r²SCAN+rVV10 run on Al₂Cl₆ on clean Cu(111), coverage 1.14 per nm², reacted: split into Al2Cl5 (on Cu) and Cl (on Cu), 2 Al-Cl bonds opened (remark: this method missed its lab check; other products may be lower) finished: reactive chemisorption energy, gas-phase reference (negative = exothermic) = -2.14 eV
r²SCAN+rVV10 run on HCl on bare hex-La₂O₃(0001), coverage 0.83 per nm², reacted: split into Cl (on La) and H (on O), 1 Cl-H bond opened (remark: not checked against measurements; other products may be lower) finished: reactive chemisorption energy, gas-phase reference (negative = exothermic) = -1.96 eV
ωB97M-V//r²SCAN+rVV10 run on MeSO3H adsorbed on hydroxylated monoclinic ZrO2(-111), with 4.5 bridging OH per nm², coverage 0.75 per nm², reacted: split into CH3SO3 (on Zr) and H (on O), 1 O-H bond opened (remark: not checked against measurements; other products may be lower) finished: reactive chemisorption energy, gas-phase reference (negative = exothermic) = -2.93 eV
r²SCAN+rVV10 run on clean beta-phase Si₃N₄(0001) substrate after AlCl₃ adsorption, coverage 0.67 per nm², reacted: split into Al (on N) and 3 × Cl (on Si), 3 Al-Cl bonds opened (remark: not checked against measurements; counts from the monomer, though the vapour can be largely dimers; the surface is metastable, as it has a lower form; other products may be lower) finished: reactive chemisorption energy, gas-phase reference (negative = exothermic) = -5.77 eV